DD-PBE0 on HSE06 geometries gives Se replacing N in β-Si3N4 [P63/m] (charge +2, spin 1/2, on the N site with 3 Si at a mean 1.73 Å, about C3h symmetry, nucleus: Se with 3 Si at 2.25 Å, part of the defect and with the most spin) (remark: the isotropic part lacks core polarization) an isotropic part of the ⁷⁷Se hyperfine interaction of 130 MHz and an axial part b of the ⁷⁷Se hyperfine interaction (A∥ = a_iso + 2b) of 333 MHz.
HSE06 hybrid DFT gives Se replacing As neighboring O replacing As in zinc-blende GaAs [F-43m] (charge +1, spin 1/2, about Cs symmetry, nucleus: Se with 4 Ga at 2.54 to 2.58 Å, part of the defect, 2.58 Å from the atom with the most spin) (remark: this charge is never the stable one; the isotropic part lacks core polarization; in a test radical the isotropic part was over 25% off the all-electron value) an isotropic part of the ⁷⁷Se hyperfine interaction of 108 MHz and an axial part b of the ⁷⁷Se hyperfine interaction (A∥ = a_iso + 2b) of 21.9 MHz.
PBEsol on HSE06 geometries predicts that Se replacing Si in zinc-blende Si0.5Ge0.5 (an ordered alloy, charge +1, spin 1/2, about Td symmetry, nucleus: Se with 4 Ge at 2.59 to 2.60 Å, part of the defect, 2.59 Å from the atom with the most spin) (remark: the isotropic part lacks core polarization; in a test radical the isotropic part was over 25% off the all-electron value) has an isotropic part of the ⁷⁷Se hyperfine interaction of 1746 MHz and an axial part b of the ⁷⁷Se hyperfine interaction (A∥ = a_iso + 2b) of 0.00 MHz.
HSE06 hybrid DFT predicts that Se on Si's site next to interstitial F in diamond cubic Si [Fd-3m] (charge 0, spin 1/2, about Cs symmetry, nucleus: Se with 3 Si at 2.41 to 2.42 Å and 1 F at 2.50 Å, part of the defect, 2.42 Å from the atom with the most spin) (remark: probably depends on the cell's size; sensitive to the k-mesh; the isotropic part lacks core polarization; in a test radical the isotropic part was over 25% off the all-electron value) has an isotropic part of the ⁷⁷Se hyperfine interaction of 546 MHz and an axial part b of the ⁷⁷Se hyperfine interaction (A∥ = a_iso + 2b) of 22.3 MHz.